Simulation summary

* gas-phase reaction of Al(N(CH3)2)3 with SiH4 to form Al(N(CH3)2)2(SiH3) and HN(CH3)2: transition-state theory with Eckart tunneling on ωB97M-V//ωB97X-D3(BJ) (remark: not checked against measurements) log10 of the fraction of collisions leading to reaction at 100 °C (high-pressure limit) -18.4, log10 of the fraction of collisions leading to reaction at 200 °C (high-pressure limit) -15.3, log10 of the fraction of collisions leading to reaction at 300 °C (high-pressure limit) -13.2, log10 of the fraction of collisions leading to reaction at 400 °C (high-pressure limit) -11.7
* one Mo atom on free-standing monolayer h-BN with a divacancy: rev-vdW-DF2 on r2SCAN+rVV10 geometries (remark: not checked against measurements; assumes that the spin changes freely; leaving the opening costs more) cross-layer diffusion barrier starting at the landing site 1.43 eV
* decomposition of surface-bound CH2OH to surface-bound CHOH and hydrogen adatom on Mo(111): harmonic transition-state theory on optB88-vdW//rev-vdW-DF2 (remark: the same calculation in rev-vdW-DF2 missed its lab check on barriers) log10(k_f/s⁻¹) at 200 °C 7.1, log10(k_f/s⁻¹) at 300 °C 8.1, log10(k_f/s⁻¹) at 400 °C 8.9, log10 of the reverse rate constant in s⁻¹ at 300 °C, per site at unit coverages 6.8
* gaseous SnMe2(NMe2)2: PBE0-D3(BJ) permanent electric dipole moment 0.59 D, energy of the highest-lying occupied molecular orbital -5.46 eV, calculated HOMO-LUMO separation 5.11 eV, ZPE 616.3 kJ mol⁻¹, S°_298 521 J/(mol K), harmonic wavenumber of the strongest infrared band 2943 cm⁻¹
* tantalum nitride (TaN) [P-6m2], C randomly substituted for N, concentration 6% on the nitrogen sublattice, 2.9 per 100 sites overall: r2SCAN on PBEsol geometries N(E_F) 0.17 states/(eV atom)
* β-silicon nitride [P63/m], C_N–P_Si pair, charge -1, spin 1/2, on the N site with 3 Si at a mean 1.74 Å, about Cs symmetry, nucleus: Si with 4 N at 1.71 to 1.75 Å, 2.91 Å from the atom with the most spin, mean of 2 alike: HSE (remark: this charge is never the stable one) ∫(ρ↑ − ρ↓) dV over the atom's Voronoi cell 0.009 electrons, net s-electron spin within the atom's projector augmented-wave sphere 0.001 electrons, site-projected net spin of p character (PAW sphere) -0.001 electrons, d-projected spin magnetization within the atom's PAW sphere 0.002 electrons
* diamond cubic silicon [Fd-3m], Al_Si–Fe_i pair, charge 0, spin 3/2, about Cs symmetry, nucleus: Si with 4 Si at 2.35 to 2.39 Å and 1 Fe at 2.80 Å, 2.8 Å from the atom with the most spin: PBEsol on HSE06 geometries ∫(ρ↑ − ρ↓) dV over the atom's Voronoi cell -0.005 electrons
* clean (100)-oriented TiN surface, HfCl4 adsorbed on a full inhibitor layer of butanethiol (bound by BuSH → C4H9S* + ½ H2; 5.6 per nm²), simulation cell cross-section 1.78 nm²: r2SCAN+rVV10 (remark: the reference layer relaxed to a lower form) shortest distance from the molecule's Hf to an inhibitor's H 3.00 Å, height of the precursor Hf atom above the topmost heavy atom of the undisturbed layer 3.4 Å, net Bader charge on the adsorbed molecule 0.00 e
* freestanding 1T-ZrS2 monolayer with one Au adatom: dielectric-dependent range-separated hybrid r2SCAN stable defect charge q (E_F = midgap) 1 e, most positive stable charge state 1 e, most negative thermodynamically stable charge -1 e
* conversion of Ru(CH3CH(CH2)CH3)Cl(CO)3* to RuCl(CO)3* plus CH3CH(CH2)CH3* on the RuAl(100) slab terminated by aluminum: harmonic transition-state theory on r2SCAN+rVV10//rev-vdW-DF2 (remark: the same calculation in rev-vdW-DF2 missed its lab check on barriers) log10(k_f/s⁻¹) at 200 °C 8.1, log10(k_f/s⁻¹) at 300 °C 9.1, log10(k_f/s⁻¹) at 400 °C 9.8, log10 of the reverse rate constant in s⁻¹ at 300 °C, per site at unit coverages 2.2
* gaseous GeCl2(NMe2), name: dichloro(dimethylamido)germanium: ωB97M-V//ωB97X-D3(BJ) (remark: spin-contaminated) contribution of chlorine 3p atomic orbitals to the molecular orbital that loses an electron on vertical ionization 30 %, contribution of germanium 4p atomic orbitals to the molecular orbital that loses an electron on vertical ionization 28 %, contribution of germanium 4s atomic orbitals to the molecular orbital that loses an electron on vertical ionization 26 %, contribution of nitrogen 2p atomic orbitals to the molecular orbital that loses an electron on vertical ionization 10 %, root-mean-square radius of the orbital emptied on vertical ionisation 1.9 Å
* TbScO3 (ilmenite type), R-3 phase, no external stress: HSE06 on r2SCAN+rVV10 geometries (remark: not checked against measurements; the ilmenite-type cell's phonons weren't tested; 4f levels left out) calculated bandgap 6.14 eV
* wurtzite AlN with Ca on 16.7% of the cation sites and Zr on 16.7% of the cation sites, (0001) film at +1% biaxial strain, one quasi-random Al32Ca8Zr8N48 cell, single domain: r2SCAN+rVV10 (remark: this method missed its lab check) effective d33 of a film clamped by its substrate, along the film normal 9.92 pm/V
* gas-phase reaction BH2Br → BBr + H2: transition-state theory on ωB97M-V//PBE0-D3(BJ) with Lindemann falloff (remark: this method missed its lab check on main-group rates) log10(k/s⁻¹) at 300 °C and 100 Pa N2 -22.9
* Pca2_1 HfO2(111) ferroelectric capacitor with Si-terminated CoSi2(111) electrodes under short-circuit boundary conditions, 6 cation planes thick, fluorite-type CoSi2 strained to fit the film, abrupt single-domain model, polarization counted from cubic fluorite, at the interface that the polarization points away from: r2SCAN+rVV10 (remark: not checked against measurements; the electrode is strained by up to 5.3%) N_contacts/A for Hf(film)–Co(electrode) 4.5 per nm², shortest Hf(film)–Co(electrode) distance 3.14 Å, interatomic distance averaged over Hf(film)···Co(electrode) contacts 3.24 Å
* gaseous Zr2(C6H18N4Si)2(NMe2)4 in the saturated vapor over solid Zr2(C6H18N4Si)2(NMe2)4 (C6H18N4Si has SMILES CN(C)[Si]([N-2])(N(C)C)N(C)C), molecular solid crystallizing in C2/c, primitive cell containing 2 formula units: PBE0-D4//rev-vdW-DF2 (remark: the same calculation in rev-vdW-DF2 missed its lab check on differences between like compounds; melting and decomposition are ignored; this method overstates metal-organics' vapor pressures, on average over tenfold) mole fraction in the saturated vapor at a total pressure of 1 Torr 1
* vacant O site near the boundary between non-crystalline HfO2 and non-crystalline InGaZn4O7, 6.6 Å into the amorphous InGaZn4O7 from interface 2, total charge +1, reaction: H in the O vacancy → the vacancy + H on a nearby anion: r²SCAN (remark: one path at one site in one model; an end point may not be fully relaxed; the path dips below its start; the products have a lower arrangement; only H's modes are counted; not checked against measurements) ZPE correction to E_a,fwd with ordinary hydrogen (protium) -0.057 eV, change in forward barrier height due to zero-point energy, deuterated -0.040 eV, zero-point shift of the backward barrier, protium -0.187 eV, zero-point energy correction to the reverse barrier for deuterium -0.133 eV, ΔZPE of reaction for H 0.131 eV, change in reaction energy due to zero-point energy, deuterated 0.092 eV
* methanol adsorbed on clean RuO2(110), molecular adsorbate, areal density 0.85 nm⁻²: r2SCAN+rVV10 (remark: the slab's magnetism is unchecked; the slab's magnetism is probably much exaggerated) adsorption-induced deformation energy of the surface 0.10 eV, E_def(adsorbate) 0.05 eV, interaction term of the adsorption energy, with adsorbate and surface in their deformed geometries -1.85 eV, E_c^nl contribution to E_ads -0.26 eV, change in zero-point vibrational energy on adsorption 0.08 eV, highest harmonic wavenumber of the adsorbate 3154 cm⁻¹
* an isolated pair of neutral B and Xe atoms, lowest electronic state found, relative to the separate atoms: scalar-relativistic PBE0 (remark: not checked against measurements) interatomic potential energy U(r) at r = 1.6 Å 6.616 eV, interatomic potential energy U(r) at r = 1.8 Å 3.141 eV, interatomic potential energy U(r) at r = 2 Å 1.508 eV, interatomic potential energy U(r) at r = 2.2 Å 0.708 eV, interatomic potential energy U(r) at r = 2.4 Å 0.307 eV, interatomic potential energy U(r) at r = 2.6 Å 0.110 eV
* interstitial H near a-SiO2 on a-InGaZnO4, model 2, depth of 0.4 Å in amorphous SiO2 from interface 2, 1 O neighbor(s) in charge state +1, 1 Zn neighbor(s) in charge state -1: HSE (remark: one site in one model; the H stays a proton, with its electrons on the stack's own atoms) net spin moment, q = 0 1 μ_B, nearest-neighbor distance of the H atom, to O, charge state 0 0.990 Å, IAO charge of the H atom, charge state 0 0.30 e, Hirshfeld spin moment of the Zn atom carrying the most spin, charge state 0 0.49 μ_B
* clean tungsten (110) surface, tetraisopropoxohafnium adsorbed on a full inhibitor layer of (dimethylamino)trimethylsilane (bound by SiMe3(NMe2) → SiC5H14N* + ½ H2; 2.0 per nm²), 1.48 nm² slab cell, gas phase at 10 Pa: transition-state theory on rev-vdW-DF2//r2SCAN+rVV10 (remark: not checked against measurements; with estimated vibrations) log10 of the fractional coverage of physisorbed or chemisorbed intact molecules in equilibrium with the gas at 250 °C, not counting reactions -9.9
* amorphous In-Ga-Zn oxide (In:Ga:Zn = 1:2:1), Ga atom (with a share of the trapped electrons; neighbours O at 1.86, 1.87 and 1.87 Å; nearest metal Ga at 2.58 Å; 1.6 Å from the defect) at an O vacancy (charge 0; the missing O was bonded to 2 Ga and 1 Zn; nearest metals Ga at 1.5 Å, Ga at 1.6 Å, Zn at 2.1 Å, Zn at 3.4 Å and Ga at 3.5 Å): HSE06 ΔSCF on r2SCAN geometries (remark: not checked against measurements; a learned potential made the glass) E_B(Ga 2p) − ⟨E_B(Ga 2p, defect-free film)⟩ -0.45 eV
* amorphous In-Zn oxide (In:Zn = 1:3), O atom (bonded to 2 In and 2 Zn; 3.41 Å from the defect) at interstitial H (charge -1; as H on metal; nearest metals Zn at 1.6 Å, Zn at 1.8 Å, Zn at 1.8 Å, Zn at 2.5 Å and Zn at 3.3 Å): r²SCAN (remark: such values missed their lab check; a learned potential made the glass; usually not the lowest form at this charge) NQCC C_Q for ¹⁷O 1.33 MHz, electric-field-gradient (EFG) asymmetry η 0.49
* the gas-phase addition MoO2Cl2 + NH3 → Mo(NH2O)(OH)Cl2: CCSD(T)//ωB97X-D3(BJ) (remark: not checked against measurements; a large T1 diagnostic; its basis overbinds saddles with such heavy atoms, so the barrier is probably too low) TS enthalpy relative to isolated reactants (triplet surface, T = 298 K) 348.7 kJ mol⁻¹